GGA-PBEsol run on 4-atom Re cluster on bare C54-TiSi2(001), most favorable adsorption geometry found, cluster unreacted with the surface (remark: the same calculation in r2SCAN+rVV10 missed its lab check; rests on an intact structure that is metastable against reacting with the surface; the thin slab distorts; the surface is metastable, as it has a lower form) finished: formation energy per atom relative to the bulk metal = 1.39 eV, E_b = (E_slab + n E_atom − E_cluster/slab)/n = 7.40 eV, splitting energy into 2-atom + 2-atom adsorbed clusters = 2.24 eV
r²SCAN+rVV10 run on Mo_6 on bare Si(100)-p(2×2) with tilted (buckled) dimers, most favorable adsorption geometry found, cluster unreacted with the surface (remark: this method missed its lab check; may include a change of the surface itself; an atom lies within the surface; rests on an intact structure that is metastable against reacting with the surface; the heaped form may be barely stable, or a saddle) finished: formation energy per atom relative to the bulk metal = 1.26 eV, E_b = (E_slab + n E_atom − E_cluster/slab)/n = 4.73 eV, splitting energy into 4-atom + 2-atom adsorbed clusters = 0.33 eV, splitting energy into 3-atom + 3-atom adsorbed clusters = 1.29 eV
rev-vdW-DF2 run on Ta_6 cluster on monolayer MoTe2, most favorable adsorption geometry found, cluster unreacted with the surface (remark: the same calculation in r2SCAN+rVV10 missed its lab check) finished: formation energy per atom relative to the bulk metal = 2.64 eV, E_b = (E_slab + n E_atom − E_cluster/slab)/n = 5.62 eV, splitting energy into 4-atom + 2-atom adsorbed clusters = 6.18 eV
rev-vdW-DF2 run on Zn_3/SiO2(101) (α-cristobalite, 2.4 OSiMe3 nm⁻², 2.4 OH nm⁻²), most favorable adsorption geometry found, cluster unreacted with the surface (remark: the same calculation in r2SCAN+rVV10 missed its lab check; an atom lies within the surface) finished: formation energy per atom relative to the bulk metal = 0.91 eV, E_b = (E_slab + n E_atom − E_cluster/slab)/n = 0.19 eV
rev-vdW-DF2 run on Pd_6 supported on β-Si3N4 (10-10) with 4.5 NH2 per nm² and 4.5 NH per nm², most favorable adsorption geometry found, cluster unreacted with the surface (remark: the same calculation in r2SCAN+rVV10 missed its lab check; an atom lies within the surface) finished: formation energy per atom relative to the bulk metal = 1.49 eV, E_b = (E_slab + n E_atom − E_cluster/slab)/n = 2.54 eV, splitting energy into 4-atom + 2-atom adsorbed clusters = 1.87 eV, splitting energy into 3-atom + 3-atom adsorbed clusters = 2.14 eV
r²SCAN+rVV10 run on supported Mo_6 cluster on bare m-WO3(001), most favorable adsorption geometry found, cluster unreacted with the surface (remark: this method missed its lab check; an atom lies within the surface) finished: formation energy per atom relative to the bulk metal = 1.75 eV, E_b = (E_slab + n E_atom − E_cluster/slab)/n = 4.24 eV, splitting energy into 4-atom + 2-atom adsorbed clusters = 0.15 eV
r²SCAN+rVV10 run on 2-atom Co cluster on bare bixbyite In2O3(111), best structure found, including reacted configurations (remark: this method missed its lab check; it reacts with the surface, and a lower structure may well be missing; the reference is hcp Co, though this method puts fcc lower) finished: formation energy per atom relative to the bulk metal = 1.39 eV
rev-vdW-DF2 run on supported Nb_2 cluster on bare m-HfO2(-111), most favorable adsorption geometry found, cluster unreacted with the surface (remark: the same calculation in r2SCAN+rVV10 missed its lab check) finished: formation energy per atom relative to the bulk metal = 2.84 eV